First-principles data

At the LAK with a full core hole on r2SCAN geometries level, an O atom (of a hydroxyl; neighbours In at 2.15 Å (which has 5 O), In at 2.18 Å (6 O), In at 2.43 Å (7 O); H at 0.978 Å; 0.98 Å from the defect) at interstitial H (charge +1; as a hydroxyl; nearest metals In at 2.6 Å, In at 2.7 Å, In at 2.8 Å, Ga at 2.8 Å and Zn at 2.9 Å) in amorphous InGaZnO4 cooled from the melt at 270 K/ps (remark: such values missed their lab check; a learned potential made the glass; includes a lasting rearrangement of the glass) shows a shift of the onset of the O K-edge absorption (relative to the same atom without the defect) of 2.01 eV and a shift of the centroid of the O K-edge absorption (relative to the same atom without the defect) of 0.81 eV.